Computed values

Calculations on Ag at the (112̄1)[11̄00] symmetric tilt grain boundary in hcp Ru (1.19 solutes per nm² of boundary) with RPBE (remark: the same calculation in r2SCAN missed its lab check) yield a strongest-binding-site segregation energy, relative to the most stable site in bulk Ru (negative if bound) of -0.46 eV.